Within vdW-DF3-opt1, a (100) slab of TaMo2Si6 (space group C2/m, #12) (slab thickness = 11.8 Å) is found to have a density of states N(E) averaged over approximately EF ± 0.2 eV of 0.359 states/eV per atom.

Within HSE06, a (311) slab of L12 TiIr3 (space group Pm-3m, #221) (slab thickness = 5.8 Å) is found to have a density of states N(E) averaged over approximately EF ± 0.2 eV of 0.432 states/eV per atom.